Computed values

Compound  Symmetry  System  Functional  Remark  Isotropic ¹¹B hyperfine coupling a [MHz]  Axial ¹¹B hyperfine coupling b (A∥ = a + 2b) [MHz]
h-boron nitride  P6$_3$/mmc  magnesium atom occupying a boron lattice site, at the measured lattice, charge +1, spin 1, about C3v symmetry, nucleus: B with 3 N at 1.44 to 1.45 Å, 3.43 Å from the atom with the most spin, mean of 3 alike  r²SCAN on HSE06 geometries  in a test radical the isotropic part was over 25% off the all-electron value  0.01  0.30